r²SCAN gives Mo substituting for Ni at the Σ3 (111)[1-10] symmetric tilt grain boundary in CsCl-type NiAl (7.04 solute atoms per nm²) a shortest Mo–Al interatomic distance of 2.61 Å, a shortest Mo–Ni interatomic distance of 2.73 Å, a Bader charge on the molybdenum solute of -1.22 e and a GB expansion along the plane normal, referenced to the clean GB of 0.29 Å.
r²SCAN predicts that Mo substituted on the Al site at the Al3Sc (L1₂) Σ11 (113)[1-10] symmetric tilt boundary (0.9 at/nm² of solute) has a shortest Mo–Al interatomic distance of 2.81 Å, a shortest Mo–Sc interatomic distance of 2.89 Å, a Bader charge on the molybdenum solute of -1.21 e and a GB expansion along the plane normal, referenced to the clean GB of 0.01 Å.
r²SCAN predicts that Mo3Al (space group Pm-3n, No. 223) (Cr3Si structure, under uniaxial tensile stress along [111]) has a shortest interatomic distance d(Mo–Al) at the highest stress for pairs that were neighbours before straining of 2.71 Å, a d_max(Mo–Al) at peak stress over pairs that are neighbors at zero strain of 3.08 Å, a smallest molybdenum–molybdenum separation at maximum stress between atoms that were neighbours at zero strain of 2.59 Å and a longest Mo–Mo bond length at peak stress (bonds as defined in the unstrained crystal) of 2.59 Å.